DFT results

[BEEF-vdW on rev-vdW-DF2 geometries] bare (1-102)-oriented α-Al2O3 substrate, ordered monolayer of the carboxylic acid C5H10O2 (R-COOH → RCOO* + H*, R = butyl, H* on a surface anion), 4.11 molecules/nm², 1 per cell (remark: this kind of calculation missed its lab check; such changes were mostly too negative): change in work function on coating (the step in the vacuum level, with no band bending) = -1.38 eV
[BEEF-vdW on rev-vdW-DF2 geometries] pristine (110) face of NiAl, ordered monolayer of the thiol C6H5F9S (R-SH → RS* + ½ H2, R = 1H,1H,2H,2H-perfluorohexyl), 2.47 molecules/nm², 2 per cell (remark: this kind of calculation missed its lab check; such changes were mostly too negative): change in work function on coating = -0.01 eV
[optB88-vdW on rev-vdW-DF2 geometries] bare Al(111) substrate, ordered monolayer of the phosphonic acid C6H7O3P (R-PO(OH)2 → RPO3* + H2, R = phenyl), 3.63 molecules/nm², 1 per cell (remark: this kind of calculation missed its lab check; such changes were mostly too negative; noisy by about 0.05 eV; a thicker slab binds a little more weakly): change in work function on coating = -1.19 eV
[BEEF-vdW on rev-vdW-DF2 geometries] bare Cu(100) substrate, ordered monolayer of the alkyne C12H5F17 (R-C≡CH → RCC* + ½ H2, R = 1H,1H,2H,2H-perfluorodecyl), 2.25 molecules/nm², 1 per cell (remark: this kind of calculation missed its lab check; such changes were mostly too negative): change in work function on coating = -0.19 eV
[optB88-vdW on rev-vdW-DF2 geometries] pristine (10-10) face of GaN, ordered monolayer of the carboxylic acid C12H22O2 (R-COOH → RCOO* + H*, R = undec-10-enyl, H* on a surface anion), 2.43 molecules/nm², 2 per cell (remark: this kind of calculation missed its lab check; such changes were mostly too negative): change in work function on coating (the step in the vacuum level, with no band bending) = -1.13 eV
[r²SCAN+rVV10 on rev-vdW-DF2 geometries] clean hexagonal La2O3(0001) slab, ordered monolayer of the phosphonic acid C12H27O3P (R-PO(OH)2 → RPO3H* + H*, R = dodecyl, H* on a surface anion), 4.99 molecules/nm², 2 per cell (remark: this kind of calculation missed its lab check; such changes were mostly too negative; protons moved, so the layer isn't quite the equation's product; includes a rearrangement of the surface): change in work function on coating (the step in the vacuum level, with no band bending) = -0.06 eV
[rev-vdW-DF2] unpassivated (10-10) face of wurtzite ZnO, ordered monolayer of the thiol C11H25NS (R-SH → RS* + H*, R = 11-aminoundecyl, H* on a surface anion), 2.98 molecules/nm², 1 per cell (remark: this kind of calculation missed its lab check; such changes were mostly too negative): change in work function on coating (the step in the vacuum level, with no band bending) = -0.91 eV
[r²SCAN+rVV10 on rev-vdW-DF2 geometries] bare Pt(111) substrate, ordered monolayer of the carboxylic acid C12H24O2 (R-COOH → RCOO* + ½ H2, R = undecyl), 4.28 molecules/nm², 2 per cell (remark: this kind of calculation missed its lab check; such changes were mostly too negative): change in work function on coating = -2.01 eV